Computed values

GdPdSi$_{3}$ (#10) by Meep, on r²SCAN+rVV10 -> 193 nm extinction ratio as a wire-grid polarizer 19.0 dB, wire-grid polarizer transmittance at 193 nm 30 %